Formula & Functional & Result \\
\hline
R-3 MgPSe3(0001) on Fd-3m C(111) & r2SCAN+rVV10 & minimum atom–atom distance between film and substrate 1.92 Å \\
AlAs1−xSbx (x = 0.875)/AlxGa1−xSb (x = 0.0625), pseudomorphic on GaSb(001) & HSE06 with spin–orbit coupling & conduction band offset ΔEc (positive if lower in the first layer) -0.388 eV; valence band offset ΔEv (positive if lower in the second layer) -0.480 eV; calculated band gap Eg of the first layer 1.508 eV; calculated band gap Eg of the second layer 0.640 eV \\